Simulation summary

| compound | space group | system | method | remark | result |
|---|---|---|---|---|---|
| Ta2NbV3C3 | P3m1, no. 156 | - | PET-OMat-S (machine-learned potential) | - | elastic constant C44 65.80 GPa; Poisson's ratio (Hill average) 0.322; longitudinal speed of sound in a polycrystal 5.912 km/s; transverse speed of sound in a polycrystal 3.030 km/s; elastic Debye temperature 435.0 K |
| Sc2NbSiO7 | Cm, no. 8 | - | DFT (r2SCAN) | - | mean distance from the Si site to its 5 nearest neighbours 1.872 Å |
| YSi2TaSe8 | I-4m2, no. 119 | - | DFT (r2SCAN) | - | lowest optical phonon at the zone centre (negative if imaginary) -48.18 cm⁻¹ |
| ZnCdTe2 | Pmc2_1, no. 26 | - | optB88-vdW | doubtful: it includes the strain energy of another functional's geometry | formation energy -0.42 eV per atom |
| zinc-blende BeSe | - | -2.4% biaxial strain parallel to (111) | DFT (PBEsol) | - | energy relative to the unstrained cell 13.52 meV/atom; mean in-plane stress, positive in tension -5.035 GPa |
| RbNaS | F-43m, no. 216 | - | DFT (PBEsol) | without LO-TO splitting | highest zone-center phonon 169 cm⁻¹ |
| YAgS2 | C2, no. 5 | - | hybrid DFT (HSE06) | - | calculated band gap 2.23 eV |
| Cs2ZrF6 | P-3m1 | - | DFT (r2SCAN) | - | calculated smallest direct gap 7.639 eV |
| Fe2Ga2Ge | P-3m1, no. 164 | - | SevenNet-0 (machine-learned potential) | not the ground state | shear modulus (Hill average) 23.10 GPa; Young's modulus (Hill average) 63.70 GPa; elastic constant C11 120.4 GPa; elastic constant C12 88.65 GPa; elastic constant C13 52.70 GPa; elastic constant C33 159.4 GPa |
| Ge2BiSbSe5 | Cm, no. 8 | - | MGGAC | - | electron effective mass 0.17 electron masses |
| HfSe3 | P21/m | +0.75% shear strain between [100] and [010] | r2SCAN+D3(BJ) | - | energy relative to the unstrained cell 0.128 meV/atom; shear stress 0.232 GPa |
| CsCu2BiCl6 | R-3, no. 148 | -2% [0001] uniaxial strain | DFT (PBEsol) | - | lowest optical phonon at the zone centre (negative if imaginary) 23.51 cm⁻¹; mean electronic relative permittivity 3.682; long-wavelength refractive index (mean over directions) 1.919; birefringence (extraordinary less ordinary index) -0.375 |